First-principles data

the (010) monoclinic Sr5Si4 surface in C2/m (thickness t = 9.6 Å) was studied in r2SCAN+D3(BJ)-ATM, where its work function equals 3.13 eV.

Within optB88-vdW, substitutional C on the N site (next to 3 Hf and 3 Mo) in trigonal MoZr2HfN4 in P3m1 (site fraction 1/16) (remark: doubtful: it includes the strain energy of another functional's geometry) is found to have a substitution energy of 0.90 eV.